| Crystal | Space group | Case | Method | Remark | Result | lab value |
|---|---|---|---|---|---|---|
| krutaite (CuSe2) | - | - | PBEsol | - | lattice constant a 6.055 Å | a = 6.123 Å (pyrite, synthesized under high pressure) |
| zirconium aluminum nitride ZrAlN2 | P-3m1 | - | PBE | - | lattice constant a 3.018 Å; lattice constant c 5.392 Å; density 5.709 g/cm³; mean distance to the nearest neighbour 2.154 Å; shortest distance between two atoms 2.101 Å | - |
| scandium gallium aluminum nitride ScGa3Al2N6 | Cm | - | r2SCAN | - | lattice constant a 11.70 Å; lattice constant b 3.212 Å; lattice constant c 7.620 Å; β of the conventional cell 104.2 ° | - |
| Nb-Mo compound NbMo2 | P-3m1 | - | PBE | - | lattice constant a 4.516 Å; lattice constant c 2.792 Å; density 9.590 g/cm³; mean distance to the nearest neighbour 2.764 Å; shortest distance between two atoms 2.758 Å | - |
| rutile TiO2 | P42/mnm | under -1.2% of biaxial strain in the (001) plane | PBEsol | - | lattice constant a 4.539 Å; lattice constant c 2.967 Å | unstrained TiO2 (rutile, P42/mnm): a = 4.6 Å |
| Sb2Se25 | C2 | middle pair | PBEsol | - | lattice constant a 12.77 Å; lattice constant b 12.43 Å; lattice constant c 8.538 Å; shortest distance between the two Sb atoms 4.110 Å | - |
| Ga5PN2As2 | Cm | - | PBE | - | lattice constant a 6.423 Å; lattice constant b 3.703 Å; lattice constant c 15.45 Å; density 5.088 g/cm³; mean distance to the nearest neighbour 2.173 Å; mean distance from P to its 4 nearest neighbours 2.330 Å | - |
| MnBi2Se2Te2 | - | germanium-for-bismuth substitution (GeBi) in a sheet, 1 in 8 | PBE | - | lattice constant a 4.173 Å; height between the outermost atoms 10.81 Å; mean distance from the doped site to its 3 nearest neighbours 2.670 Å; change in area per atom -2.766 % | - |
| Ga4TeSe2S | P3m1 | phosphorus-for-sulfur substitution (PS), 1 in 4 | PBE+D3(BJ) | - | lattice constant a 3.803 Å; lattice constant c 15.88 Å; mean distance from the doped site to its 3 nearest neighbours 2.357 Å; change in volume per atom -1.200 % | - |
| Si3C2Ge | Imm2 | - | PBEsol | - | lattice constant a 3.130 Å; lattice constant b 10.28 Å; lattice constant c 4.853 Å; density 3.849 g/cm³; mean distance to the nearest neighbour 1.987 Å; shortest distance between two atoms 1.907 Å | - |
| tungsten germanide WGe2 | Immm | hafnium-for-tungsten substitution (HfW), under +0.8% of biaxial strain in the (100) plane, 1 in 9 | PBE | - | lattice constant a 3.354 Å; lattice constant b 3.370 Å; lattice constant c 8.357 Å; mean distance from the doped site to its 10 nearest neighbours 2.791 Å; change in volume per atom 0.835 % | - |
| Fe-Mn compound Fe2Mn | I4/mmm | - | PBEsol | doubtful | lattice constant a 2.428 Å; lattice constant c 10.57 Å; density 8.875 g/cm³; mean distance to the nearest neighbour 2.428 Å; shortest distance between two atoms 2.428 Å | - |
| vanadium tantalum oxide VTaO4 | I41md | - | PBEsol | - | lattice constant a 6.638 Å; lattice constant c 5.953 Å; density 7.492 g/cm³; mean distance to the nearest neighbour 1.972 Å; mean distance from V to its 6 nearest neighbours 1.996 Å | - |
| gold lanthanum oxide AuLaO2 | P63/mmc | cadmium-for-lanthanum substitution (CdLa), 12.5% Cd | PBEsol | - | lattice constant a 3.824 Å; lattice constant c 11.81 Å; mean distance from the doped site to its 6 nearest neighbours 2.372 Å; change in volume per atom -1.522 % | - |
| Cd2Cl3Br | P3m1 | oxygen-for-bromine substitution (OBr), 1 in 4 | PBE+D3(BJ) | - | lattice constant a 3.860 Å; lattice constant c 11.93 Å; mean distance from the doped site to its 3 nearest neighbours 2.288 Å; change in volume per atom -1.351 % | - |
| gallium aluminum nitride GaAl2N3 | P63mc | carbon-for-nitrogen substitution (CN) (next to 1 Al and 3 Ga), 5.56% C | PBE | - | lattice constant a 3.157 Å; lattice constant c 15.42 Å; mean distance from the doped site to its 4 nearest neighbours 1.964 Å; change in volume per atom 0.736 % | - |